r²SCAN gives Fe<sub>2</sub>Ni<sub>5</sub>Pd<sub>5</sub> intermetallic (Pmm2) (Pmm2 order with 67% unlike pairs) a density of states N(E) averaged over approximately E<sub>F</sub> ± 0.4 eV of 0.772 states/eV per atom, a spin polarization near the Fermi level of -66.15 %, a maximum local spin moment of 3.381 μ_B and an energy difference ΔE with respect to the Pmmm arrangement having 67% dissimilar-atom pairs of 3.306 meV atom⁻¹.